DFT results

orthorhombic dicalcium silicide in Pnma, #62, neutral Ca vacancy (3-fold site), in the calcium-rich limit, using a cell of 24 atoms by DFT-PBE (remark: doubtful: it includes the strain energy of another functional's geometry) => E_form 2.64 eV
Ga4Te2SeS in P3m1, #156, neutral S vacancy, 32 atoms per supercell by PBE+D3(BJ) => average outward displacement of the defect's nearest neighbors -0.092 Å, maximum atomic displacement in the host lattice 0.102 Å
CoGa, (110)-cut slab, approximately 12 Å thick by DFT-PBE => calculated energy gap 0.00 eV
CdZn2SSe2 in P3m1, #156, (11-20) facet, 8.1 Å thin film by PBEsol+D3 (remark: doubtful: it includes the strain energy of another functional's geometry) => specific surface energy 0.67 J/m²